Simulation summary

When Ag3TeO4F in P-43m, no. 215 is calculated with optB86b-vdW, the calculated band gap is 0.00 eV.
When ordered Cd0.6Mg0.4Se0.2Te0.8 in I-4m2, no. 119 is calculated with CAM-B3LYP, the calculated band gap is 4.30 eV.
When Sr2Nb2O7 (Cmc21) is measured, the band gap is 3.9 eV (layered perovskite). We ran DFT-PBEsol on layered perovskite Sr2Nb2O7 in Cmc21, no. 36 and found that its calculated band gap is 2.70 eV.
When Be2HgZn3Te6 in P3m1 is calculated with DFT-HSE06, the electron effective mass is 0.15 m_e.
When Hg4BeSe2Te3 in Imm2, no. 44 is calculated with PET-OMat-S (machine-learned potential), the shear modulus (Hill average) is 15.83 GPa, the Young's modulus (Hill average) is 42.06 GPa, the Poisson's ratio (Hill average) is 0.329, the longitudinal speed of sound in a polycrystal is 2.935 km/s, the transverse speed of sound in a polycrystal is 1.483 km/s and the elastic Debye temperature is 157.2 K.
When Zn3TeS2 in I212121, no. 24 is calculated with DFT-PBEsol, the volume is 19.7 Å³/atom.
When Hf3ZrTi2Au3Cu3 in Cmm2, no. 35 is calculated with DFT-HSE06, the calculated band gap is 0.00 eV.
When RuRh in Pmma, no. 51 is calculated with DFT-r2SCAN, the resistivity at 300 K is 10.7 μΩ cm.
When Al3BNP3 in Cm, no. 8 is calculated with DFT-r2SCAN (remark: without LO-TO splitting), the highest zone-center phonon is 687 cm-1.
We ran DFT-PBEsol on Si2GeSn in Fmm2 (+1% uniaxial strain along [001]) and found that its energy relative to the unstrained cell is 0.627 meV/atom and its uniaxial stress, positive in tension is 0.858 GPa.
We ran PET-OMat-S (machine-learned potential) on PbSnS2 in R-3m, no. 166 and found that its formation energy is -0.49 eV/atom.
We ran r²SCAN+SOC on Ti3Nb3Al2C4 in P-3m1 and found that its volume is 13.1 Å³/atom.
In the lab, unstrained ZnS (sphalerite, F-43m) shows a band gap of 3.6 eV (at Γ). We ran r²SCAN+D3(BJ)-ATM on ZnS in P3m1 (+2% biaxial strain in the (10-10) plane) and found that its calculated smallest direct gap is 2.529 eV.
When CaS2O6 in R3 is calculated with HSE06+D3(BJ), the calculated smallest direct gap is 7.595 eV, the shear modulus (Hill average) is 5.93 GPa, the Young's modulus (Hill average) is 15.58 GPa, the elastic constant C11 is 42.12 GPa, the elastic constant C12 is 21.85 GPa and the elastic constant C13 is -1.23 GPa.
When CoPtNi2 in F222 is calculated with DFT-PBEsol, the volume is 11.7 Å³/atom.
We ran SCAN on K2PbBiSb in Ima2 (remark: doubtful: it includes the strain energy of another functional's geometry) and found that its formation energy is -0.30 eV/atom.